Q: What does r2SCAN+rVV10 give for the Pt(111)/InP(111)B interface?
A: The shortest interatomic distance across the interface is 2.30 Å and the interfacial dipole energy is 0.763 eV.

Task: estimate the r2SCAN+rVV10 with HSE06 band edges result for the IrF3(10-11)/SnO2(100) heterointerface.
Answer: VBM of IrF3 relative to SnO2 1.65 eV and CBM of IrF3 relative to SnO2 2.02 eV

Task: estimate the r²SCAN result for tetragonal MgZn4Se5 (I-4).
Answer: mass per unit volume 4.83 g/cc, E_compound − E_competing phases 9 meV atom⁻¹ and E_coh per atom 2.99 eV per atom

Q: What does r2SCAN+rVV10 give for the Ba2CaWO6(101)/4H SiC(10-10) interface?
A: The work of separation is 1.90 J m⁻², the shortest interatomic distance across the interface is 1.71 Å and the interfacial dipole energy is -3.79 eV.

Q: What does r2SCAN+rVV10 give for the FeRh(110)/Au(100) interface, lattice match 2?
A: The work of separation is 3.20 J m⁻², the shortest interatomic distance across the interface is 2.67 Å and the work function of FeRh minus that of Au is -0.280 eV.

Task: estimate the r2SCAN+rVV10 result for the Ag(111)/Ag2BaS2(0001) interface.
Answer: shortest interatomic distance across the interface 2.70 Å and interfacial dipole energy 0.332 eV

Task: estimate the r2SCAN+rVV10 result for the Xe(110)/SiB3(010) interface.
Answer: work of separation 0.144 J m⁻², shortest interatomic distance across the interface 3.54 Å and interfacial dipole energy -0.329 eV

Task: estimate the r²SCAN result for orthorhombic La2CdO4 (Pnma).
Answer: bulk modulus 98 GPa

Task: estimate the r2SCAN+rVV10 with HSE06 band edges result for the SrF2(110)/AgInS2(110) heterointerface.
Answer: VBM of SrF2 relative to AgInS2 -3.99 eV and CBM of SrF2 relative to AgInS2 3.63 eV

Q: What does r2SCAN+rVV10 give for the LaS(100)/LaSe(100) interface?
A: The work of separation is 1.64 J m⁻², the shortest interatomic distance across the interface is 2.91 Å and the work function of LaS minus that of LaSe is -0.334 eV.

Task: estimate the dielectric-dependent PBE0 result for a-B0.7Y0.3O1.5 on 4H-SiC (remark: a learned potential made the glass).
Answer: calculated electronic band gap of the insulating layer 8.10 eV

Q: What does r2SCAN+rVV10 give for the TiN(100)/MgSiAs2(001) interface (remark: this method failed a lab check: work of separation)?
A: The work of separation is 0.991 J m⁻².

Q: What does r²SCAN give for zinc gallate spinel(100) (alternative slab cut) (remark: may be polar)?
A: The surface formation energy is 1.89 J m⁻².

Q: What does r²SCAN give for WZr on amorphous SiO2 (remark: a learned potential made the glass)?
A: The effective work function of the metal on the dielectric is 3.72 eV, the Φm,vac (separated metal slab) is 3.31 eV and the unrelaxed W_sep is 2.86 J m⁻².

Q: What does r2SCAN with HSE06 band edges give for MoNi on amorphous HfO2 (remark: a learned potential made the glass; doubtful)?
A: The barrier height ΦBp is 3.81 eV.

Q: What does r²SCAN give for trigonal Mn4FeGe3 (P-31m)?
A: The formation energy per atom is -0.18 eV per atom.